Calculated properties

Formula & Symmetry & Case & Method & Remark & Energy of formation [eV] \\
\hline
SrSc$_{2}$In$_{3}$ & P4/mmm, no. 123 & neutral Sc antisite on the In site (13-fold site), vs. pure elements, 24 atoms/cell & HSE06 & doubtful: it includes the strain energy of another functional's geometry & 1.42 \\